adsorbed Ir monomer on Ni(111) stretched biaxially by 1.5% by transition-state theory on r²SCAN+rVV10 with RPBE's prefactor (remark: not checked against measurements) -> rate constant k_hop(25 °C) per path, easiest direction 9.1e+10 s⁻¹
nitrogen loss from adsorbed HfHNF (HfHNF* → HfHF* + N*) on the Hf/N-terminated HfN(100) slab by optB88-vdW//rev-vdW-DF2 (remark: the same calculation in rev-vdW-DF2 missed its lab check) -> activation energy from the adsorbed reactant 3.04 eV
m-hafnium oxide, Sr at the Hf position, charge -1, spin 1/2, about C1 symmetry, nucleus: Hf with 7 O at 2.04 to 2.23 Å, 6.77 Å from the atom with the most spin by PBEsol on HSE06 geometries (remark: this charge is never the stable one; the isotropic part lacks core polarization) -> A_iso(¹⁷⁷Hf) 2.98 MHz, axial part (A∥ − A_iso)/2 of the ¹⁷⁷Hf hyperfine tensor 0.45 MHz
PtI2(ads) on Pt(111) by r²SCAN+rVV10//rev-vdW-DF2 (remark: the same calculation in rev-vdW-DF2 missed its lab check) -> adsorption energy E_ads (negative = bound) -4.96 eV, formation energy with Pt(s), HI(g) and H2(g) as reference states -3.08 eV
InP (F-43m) with 6.25% of the In atoms replaced by Ca (1.2×10²¹ cm⁻³), periodic array of neutral dopants, at the undoped r2SCAN+rVV10 lattice, no spin-orbit coupling by TASK on r²SCAN geometries (remark: not checked against measurements) -> VBM position above E_F 0.217 eV, height of the conduction-band minimum (CBM) above the Fermi energy 2.186 eV
one Ar atom on suspended single-layer 1H-MoSe2 with one upper-face Se replaced by O by RPBE-D3(0) on r²SCAN+rVV10 geometries (remark: r2SCAN+rVV10 missed its lab check on the few such cases measured) -> E_ads,phys (upper side, < 0 if bound) -0.150 eV, adsorption energy (in its physisorption well on the way out below, negative if bound) -0.095 eV
Al(CH3CH(CH2)CH3)(Me-amd) adsorbed on Al/Cu-terminated θ-CuAl2(101), Me-amd: N,N'-dimethylacetamidinate by rev-vdW-DF2 (remark: this method missed its lab check) -> ΔE_form (ref. Al(s), CH4(g), NH3(g), H2(g)) 4.56 eV
CH3CNCH(CH2)CH2* on Al-terminated NiAl(100) by rev-vdW-DF2 -> q_ads (Bader) -2.31 e, change in work function due to adsorption of one adsorbate per 1.0 nm² -0.55 eV, highest harmonic vibrational frequency of the adsorbate 3011 cm^-1
OH-terminated Si(111) (one OH per surface Si atom), band of the bend of OH bonded to Hf and Si (2 modes per cell) at the reacting site after the step O-H* + HfCl4 → O-HfCl3* + HCl, 1.2 nm² cell by r²SCAN+rVV10 (remark: not checked against measurements; an idealized termination; the product may have lower forms) -> out-of-plane IR intensity per cell 150 km/mol
Na interstitial near the amorphous SiO2/amorphous InGaZnO4 interface, 1.7 Å into the amorphous SiO2 from interface 2, bonded to 5 O at charge +1, Fermi level at the VBM of amorphous InGaZnO4, against bcc Na by r2SCAN (remark: one site in one model; not checked against measurements) -> E_form(q = +1) -4.15 eV
Ga2O3 with an amorphous structure, H atom (neighbours Ga at 1.49 Å (which has 3 O); nearest O at 2.08 and 2.69 Å) at interstitial H (charge -1; as H on metal; nearest metals Ga at 1.5 Å, Ga at 2.5 Å, Ga at 2.8 Å, Ga at 3.2 Å and Ga at 3.4 Å) by r2SCAN (remark: such values missed their lab check, which had only other elements; a learned potential made the glass; usually not the lowest form at this charge) -> ²H quadrupole coupling constant C_Q 0.095 MHz, EFG tensor asymmetry 0.06
gaseous Al(NCO), name: (isocyanato)aluminium by binary-encounter-Bethe (BEB) theory on G0W0 levels//ωB97X-D3(BJ) (remark: not checked against measurements) -> electron energy E_max at peak ionization cross section 72 eV
Sb-site-doped InSb (F-43m) with 4.5×10²⁰ Te atoms per cm³ (3.12% of that sublattice), periodic array of neutral dopants, at the undoped r2SCAN+rVV10 lattice, no spin-orbit coupling by LAK on r²SCAN geometries (remark: the same calculation in HSE06 missed its lab check; the sampled k-points may miss some valleys) -> blue shift of the absorption edge of the undoped host at the same electron concentration in jellium 0.930 eV, m*_opt (undoped host + jellium, same electron concentration) 0.185 mₑ, unscreened plasma frequency of the undoped host with the same number of electrons in a jellium background 1.83 eV
non-crystalline In–Ga–Zn oxide with [In]:[Ga]:[Zn] = 4:1:1, O atom (neighbours Ga at 1.86 Å (which has 4 O), Zn at 1.96 Å (4 O), In at 2.07 Å (5 O)), defect-free, quenched sample 7 by r2SCAN (remark: not checked against measurements; a learned potential made the glass) -> ΔE_B(O 1s, initial state) with respect to the pristine-film O average 0.17 eV
non-crystalline In–Ga–Zn oxide with [In]:[Ga]:[Zn] = 3:1:1, O atom (bonded to 2 In and 2 Zn; to 1 In and 2 Zn without the defect; 3.33 Å from the defect) at an O vacancy holding one H (charge -1; as H on metal; the missing O was bonded to 2 In and 2 Zn; nearest metals Zn at 1.7 Å, In at 1.9 Å, Zn at 2.2 Å, In at 2.4 Å and Zn at 3.3 Å) by HSE06 on r²SCAN geometries (remark: such values missed their lab check; a learned potential made the glass; it may ionize in a larger cell; metals trap two of the electrons, and in HSE06 such forms are almost never as stable as charge +1) -> C_Q(¹⁷O) 3.94 MHz
beta-silicon nitride, interstitial Ag, charge -2, spin 1/2, about Cs symmetry, nucleus: Si with 4 N at 1.69 to 1.75 Å, 3.2 Å from the atom with the most spin, mean of 2 alike by r²SCAN on HSE06 geometries (remark: this charge is never the stable one) -> N↑ − N↓ in the atom's Voronoi cell 0.010 electrons
H transfer to the surface (Si2H6* → SiH3SiH2* + H*) on the Si-terminated Mo3Si(110) slab with a preadsorbed O layer of 17.0 atoms nm⁻², 1.35 nm² cell by rev-vdW-DF2 (remark: the layer has a lower arrangement that the search missed; the barrier may be too high, as the path starts above the reactants' lowest state; the surface itself rearranges; counts from the reactant's rearranged layer; the top may be too high, as its layer is in a higher form than the reactant's; the search may have missed a lower arrangement of the layer; may include a further rebuilding of the surface) -> stretched Si-H bond length in the TS geometry (bond breaking) 2.95 Å, magnitude of the imaginary vibrational wavenumber at the saddle point, slab kept rigid 627 cm^-1, net adsorbate charge at the transition state from Bader analysis -0.08 e, ZPE difference between transition state and initial state -0.06 eV
amorphous In-Zn oxide (In:Zn = 1:3), O atom (neighbours Zn at 1.99 Å (which has 4 O), Zn at 2.00 Å (4 O), Zn at 2.06 Å (4 O), In at 2.20 Å (4 O); 2.74 Å from the defect) at an O vacancy (charge +2; the missing O was bonded to 1 In and 3 Zn; nearest metals Zn at 2.3 Å, Zn at 2.3 Å, Zn at 2.5 Å, In at 2.5 Å and Zn at 3.1 Å), 1 eV broadening, energy scale calibrated to ZnO's measured peak by r²SCAN with half a core hole (remark: such values missed their lab check; a learned potential made the glass; includes a lasting rearrangement of the glass) -> onset energy of the oxygen K-edge NEXAFS spectrum at the 0.25 Mb level 531.28 eV, centre of gravity of the oxygen K-edge X-ray absorption spectrum over 528–548 eV 538.58 eV, position of the 1st of 3 absorption peaks at the O K edge 533.4 eV, O K-edge photoabsorption peak location (no. 2 of 3) 536.3 eV, energy position of peak 3 of 3 in the O K-edge absorption spectrum 540.3 eV
alpha-quartz silica in P3221, Te at the O position, charge +1, spin 1/2, about C1 symmetry, nucleus: O with 2 Si at 1.63 Å, 3.11 Å from the atom with the most spin by HSE06 -> ¹⁷O isotropic hyperfine coupling constant -27.8 MHz, anisotropic part b of the ¹⁷O hyperfine interaction (A∥ = a_iso + 2b) -5.09 MHz, nuclear quadrupole coupling constant of ¹⁷O -5.17 MHz, asymmetry parameter of the electric-field-gradient (EFG) tensor 0.44, N↑ − N↓ in the atom's Voronoi cell 0.050 electrons, net s-electron spin within the atom's projector augmented-wave sphere 0.003 electrons
CH3C(O)CHC(CH2)O(ads) on Ir(100) by RPBE//rev-vdW-DF2 (remark: the same calculation in rev-vdW-DF2 missed its lab check) -> formation energy relative to CH4(g), H2O(g) and H2(g) 6.43 eV
MgO in Fm-3m, Li on Mg's site next to Ti on Mg's site, charge 0, spin 1/2, about Cs symmetry, nucleus: Ti with 6 O at 1.97 to 2.13 Å, part of the defect and with the most spin by HSE06 (remark: not checked against measurements) -> quadrupole coupling constant eQV_zz/h for titanium-47 35.5 MHz, asymmetry parameter of the electric-field-gradient (EFG) tensor 0.12
wurtzite GaN with Be on 4.17% of the cation sites and Si on 4.17% of the cation sites, stress-free, one quasi-random Ga44Be2Si2N48 cell by HSE06 (remark: not checked against measurements) -> √(C_33^D/ρ) 8.32 km s⁻¹
TiO2 (anatase, 16 f.u.) with Ti partially replaced by 2 Sc and 1 Mo, lowest arrangement found, stress-free by r²SCAN+rVV10 (remark: this method missed its lab check; the rutile cell can't hold a distortion that may lower it; these methods wrongly put other TiO2 phases below rutile) -> ΔE vs. rutile 4.4 meV per formula unit
bare Al(111), N atom (in NH2; bonded to 2 H, and to 2 Al of the surface; one of 2 alike) of the adsorbed product of the step N2H4 → NH2* + NH2* (N2H4 dissociates at its N-N bond), coverage 0.91 per nm² by r²SCAN+rVV10 (remark: the product may have lower forms) -> N–H bond length 1.02 Å, minimum adsorbate–substrate bond length d(N–Al) 1.99 Å, longest adsorbate–surface N–Al bond 2.00 Å, height along the surface normal, measured from the adsorbate-free slab's topmost heavy atom 1.7 Å
an O vacancy near the interface of SiO2 on Ge(001), 5.3 Å into the amorphous SiO2 from interface 2, at a site bonded to 2 Si by HSE06 (remark: one site in one model) -> net spin magnetic moment in charge state +1 1 μB, nearest Si–Si spacing across the vacancy for q = +1 4.21 Å, peak single-atom spin from Hirshfeld population analysis, on Si, in the +1 charge state 0.68 μB
amorphous indium zinc oxide with an atomic In:Zn ratio of 1:2, O atom (bonded to 2 In and 2 Zn; 3.81 Å from the defect) at interstitial H (charge -1; as H on metal; nearest metals Zn at 1.6 Å, In at 1.9 Å, Zn at 2.1 Å, Zn at 2.6 Å and Zn at 3.2 Å) by LAK on r²SCAN geometries (remark: such values missed their lab check; a learned potential made the glass; usually not the lowest form at this charge) -> C_Q(¹⁷O) -2.29 MHz
intermediate in the aqueous oxidation of the Si-Si bond of SiF-Si at a corner of a ten-atom cage cut from silicon and capped with H, as on a (111) face (a cluster model of silicon) by peracetic acid with HF, 3 further explicit waters, etchant at 1 mol/L, its parts already together, multistep oxidation; at this point: adduct by B3LYP-D4/C-PCM -> distance between the central Si and the leaving Si 2.354 Å, new-bond length d(Si–O) 1.995 Å, angle between the newly formed bond and the leaving-group bond 91 °
an extra Sb atom in amorphous Ni60Nb40, relaxed from the largest voids, mean over sites by r2SCAN (remark: a learned potential made the glass) -> Bader charge of Sb at the transition state of the easiest hop -0.26 e, QTAIM atomic volume of Sb at the saddle point of the hop with the smallest migration barrier 19.6 Å³, magnetic moment of Sb at the easiest hop's saddle 0 μB, Sb nearest-neighbor distance in the transition state of the easiest hop 2.42 Å
indium phosphide (InP), Ag at the In position, in its lowest form at each charge by r2SCAN -> minimum principal component of the elastic dipole tensor for q = 0 (positive = expansive) -4.0 eV, intermediate eigenvalue of the elastic dipole tensor in charge state 0 (positive for lattice expansion) -4.0 eV, largest eigenvalue of the defect force-dipole tensor at charge 0 (positive when the defect expands the lattice) 0.1 eV
hexagonal wurtzite-phase CdS, space group P6₃mc (No. 186), with Al on 6.25% of the Cd sites (1.2×10^21 cm^-3), periodic array of neutral dopants, at the undoped r2SCAN+rVV10 lattice, no spin-orbit coupling by r2SCAN (remark: not checked against measurements) -> root-mean-square matrix element for electron scattering by dopants, multiplied by the cell volume, at wavevector transfer 0.47 Å⁻¹ and 0.85 eV from the band edge 67 eV Å³
a single Pt adatom on monolayer WSe2 under 3% of biaxial tension by PBEsol (remark: the same calculation in r2SCAN+rVV10 missed its lab check on metal adatoms) -> adatom binding energy relative to the free atom (negative = bound) -3.444 eV
amorphous Ga-Zn oxide (Ga:Zn = 1:1), O atom (bonded to 2 Ga and 1 Zn; 3.13 Å from the defect) at an O vacancy with one H 2.2 Å away (charge -1; as H on metal; the missing O was bonded to 1 Ga and 3 Zn; the metals nearest to the vacant site are Zn at 1.5 Å, Zn at 1.9 Å, Zn at 2.1 Å, Ga at 2.3 Å and Ga at 3.4 Å) by LAK on r²SCAN geometries (remark: such values missed their lab check; a learned potential made the glass; the structure isn't a minimum in HSE06; metals trap two of the electrons) -> C_Q(¹⁷O) 4.64 MHz